First-principles data

the aqueous cleavage of the Si-N bond of Si(NH2)(OH)2-N(SiH3)2 (a cluster model of silicon nitride) by F⁻ with NH4⁺, 3 further explicit waters, etchant at 1 mol/L, its parts already together, an alternative to the lowest path found, associative path; ωB97M-V/SMD//B3LYP-D4 (remark: this method missed its lab check; ωB97M-V's Si-N barriers are far below those from measured etch rates); overall free-energy barrier ΔG‡ (25 °C, largest climb from the reactants or any earlier minimum): 60.8 kJ mol⁻¹
the aqueous cleavage of the Al-As bond of AlCl2(H2O)-AsH2 (a cluster model of AlAs) by HBr, 3 further explicit waters, etchant at 1 mol/L, its parts already together, an alternative to the lowest path found, a path on which the metal first binds the new group; ωB97M-V/SMD//B3LYP-D4 (remark: this method missed its lab check; the metal has fewer neighbors than in many solids, so may react far more easily than its film; the metal may hold too few waters; ωB97M-V's barriers on metals are below measured ones); overall free-energy barrier ΔG‡ (25 °C, largest climb from the reactants or any earlier minimum): 47.2 kJ mol⁻¹
wet-etch step in which HF and H3O⁺ in water jointly break the Ti-O bond of the TiO2 cluster model Ti(OH)2F-OTi(OH)3, pathway with the new ligand coordinating to the metal first, 3 additional explicit waters, preformed etchant complex at 1 mol/L; LC-ωPBE-D3(BJ)/SMD//B3LYP-D4 (remark: this method missed its lab check; the metal has fewer neighbors than in many solids, so may react far more easily than its film; the metal may hold too few waters; ωB97M-V's barriers on metals are below measured ones; forms with a further bridge, which can be much lower, were left out); overall free-energy barrier ΔG‡ (25 °C, largest climb from the reactants or any earlier minimum): 46.1 kJ mol⁻¹; common logarithm of the transition-state theory (TST) rate per bond per second with 1 molar pre-associated etchant at 25 °C: 4.7
the aqueous cleavage of the Si-O bond of Si(OH)F2-OH by F⁻, 3 further explicit waters, etchant at 1 mol/L, an alternative to the lowest path found, associative path; LC-ωPBE-D3(BJ)/SMD//B3LYP-D4 (remark: this method missed its lab check); overall free-energy barrier ΔG‡ (25 °C, largest climb from the reactants or any earlier minimum): 82.1 kJ mol⁻¹
oxidation of the Ge-H bond of Ge(GeH3)3-H (Ge cluster model) by H2O2(aq) with HCl(aq), 3 more explicit waters, c(etchant) = 1 mol/L, etchant preassembled, oxidation in one step; ωB97M-V/SMD//B3LYP-D4 (remark: this method missed its lab check; ωB97M-V's barriers for Ge and SiGe are far above those from measured etch rates); overall free-energy barrier ΔG‡ (25 °C, largest climb from the reactants or any earlier minimum): 123.1 kJ mol⁻¹; common logarithm of the transition-state theory (TST) rate per bond per second with 1 molar pre-associated etchant at 25 °C: -8.8
splitting of the BF2-OSi(OH)3 cluster (borosilicate glass model) at its B-O linkage by H3PO4 with H3O⁺ participation in aqueous medium, reactants plus 3 explicit H2O, preformed etchant complex conc. 1 M, associative mechanism; PBE0-D3(BJ)/SMD//B3LYP-D4 (remark: this method missed its lab check); overall free-energy barrier ΔG‡ (25 °C, largest climb from the reactants or any earlier minimum): 54.0 kJ mol⁻¹; common logarithm of the transition-state theory (TST) rate per bond per second with 1 molar pre-associated etchant at 25 °C: 3.3
aqueous cleavage of the Si-C bond of Si(OH)2F-CH2SiH3 (a cluster model of SiC or SiCO) by water (helped by NH3), plus 3 explicit H2O, etchant conc. 1 M, proceeding associatively; LC-ωPBE-D3(BJ)/SMD//B3LYP-D4 (remark: this method missed its lab check); overall free-energy barrier ΔG‡ (25 °C, largest climb from the reactants or any earlier minimum): 137.2 kJ mol⁻¹; log10 k (Eyring, per bond, k in s⁻¹, 25 °C, 1 M etchant): -11.3
NH3-promoted aqueous-phase hydrolysis of the Si-N linkage in the Si(CH3)(OH)2-NHSiH3 cluster representing SiCN, plus 3 explicit H2O, etchant conc. 1 M, proceeding associatively on a path other than the lowest found; PBE0-D3(BJ)/SMD//B3LYP-D4 (remark: this method missed its lab check; ωB97M-V's Si-N barriers are far below those from measured etch rates); overall free-energy barrier ΔG‡ (25 °C, largest climb from the reactants or any earlier minimum): 87.4 kJ mol⁻¹
B–O bond breaking by H2PO4⁻(aq) in the BF2-OSi(OH)3 cluster model of borosilicate glass, plus 3 explicit H2O, etchant conc. 1 M, proceeding associatively on a path other than the lowest found; LC-ωPBE-D3(BJ)/SMD//B3LYP-D4 (remark: this method missed its lab check; rough, as a constrained structure stands in for a saddle); overall free-energy barrier ΔG‡ (25 °C, largest climb from the reactants or any earlier minimum): 82.4 kJ mol⁻¹
oxidative attack of HO2⁻ on the Si–Si bond of the SiF3–SiH2OH cluster model of Si in water, 1 M etchant, +3 explicit H2O, multi-step oxidation; PBE0-D3(BJ)/SMD//B3LYP-D4 (remark: this method missed its lab check); effective activation Gibbs energy at 25 °C (maximum rise above the lowest preceding minimum, reactants and off-path minima included): 51.9 kJ mol⁻¹; log10 k (Eyring, per bond, k in s⁻¹, 25 °C, 1 M etchant): 3.7
the aqueous oxidation of the Ge-H bond of GeH2(SiH3)-H (a cluster model of SiGe) by H2O2 with NH3, 3 further explicit waters, etchant at 1 mol/L, its parts already together, one-step oxidation; LC-ωPBE-D3(BJ)/SMD//B3LYP-D4 (remark: this method missed its lab check; B3LYP-D4 and ωB97M-V disagree, so the saddle may be misplaced; ωB97M-V's barriers for Ge and SiGe are far above those from measured etch rates); overall free-energy barrier ΔG‡ (25 °C, largest climb from the reactants or any earlier minimum): 181.5 kJ mol⁻¹; common logarithm of the transition-state theory (TST) rate per bond per second with 1 molar pre-associated etchant at 25 °C: -19.0
Si-Si bond cleavage in Si(SiH3)(OH)2-SiH3 (a cluster model of silicon) by HF in aqueous solution, plus 6 explicit H2O, etchant conc. 1 M, proceeding associatively; ωB97M-V/SMD//B3LYP-D4 (remark: this method missed its lab check; rough, as its top isn't a saddle); overall free-energy barrier ΔG‡ (25 °C, largest climb from the reactants or any earlier minimum): 62.9 kJ mol⁻¹; log10 k (Eyring, per bond, k in s⁻¹, 25 °C, 1 M etchant): 1.8; common logarithm of the per-bond second-order rate constant k_2 in L mol⁻¹ s⁻¹ (Eyring theory, 25 °C, infinite dilution): 1.8
oxidative attack of H2O2 on the Si–Ge bond of the Si(GeH3)(OH)F–GeH3 cluster model of SiGe in water, 1 M etchant, +3 explicit H2O, multi-step oxidation; PBE0-D3(BJ)/SMD//B3LYP-D4 (remark: this method missed its lab check; ωB97M-V's barriers for Ge and SiGe are far above those from measured etch rates); overall free-energy barrier ΔG‡ (25 °C, largest climb from the reactants or any earlier minimum): 68.1 kJ mol⁻¹; log10 k (Eyring, per bond, k in s⁻¹, 25 °C, 1 M etchant): 0.9
Si–N bond-breaking reaction between HF and Si(NH2)3-NH2 (silicon nitride in the cluster approximation) under aqueous conditions, plus 6 explicit H2O, etchant conc. 1 M, proceeding associatively on a path other than the lowest found; LC-ωPBE-D3(BJ)/SMD//B3LYP-D4 (remark: this method missed its lab check; ωB97M-V's Si-N barriers are far below those from measured etch rates); overall free-energy barrier ΔG‡ (25 °C, largest climb from the reactants or any earlier minimum): 28.7 kJ mol⁻¹
Al–O bond cleavage in Al(OH)2(H2O)-OAl(OH)2(H2O) (a cluster model of Al2O3) by HBr in aqueous solution, microsolvated by 3 additional waters, etchant at 1 mol L⁻¹ with its components already associated, alternative to the lowest-energy path found, new group first adds to the metal; r2SCAN-D4/SMD//B3LYP-D4 (remark: this method missed its lab check; the vibrations don't confirm a saddle; the metal has fewer neighbors than in many solids, so may react far more easily than its film; the metal may hold too few waters; ωB97M-V's barriers on metals are below measured ones; forms with a further bridge, which can be much lower, were left out); overall free-energy barrier ΔG‡ (25 °C, largest climb from the reactants or any earlier minimum): 61.8 kJ mol⁻¹
hydrolysis of the Ge-Ge bond in Ge(GeH3)(OH)F-GeH3 (a cluster model of germanium) in aqueous solution, 3 additional explicit water molecules, pure water, direct pathway without an adduct, not the lowest path found; ωB97M-V/C-PCM//B3LYP-D4 (remark: this method missed its lab check; ωB97M-V's barriers for Ge and SiGe are far above those from measured etch rates); overall free-energy barrier ΔG‡ (25 °C, largest climb from the reactants or any earlier minimum): 150.9 kJ mol⁻¹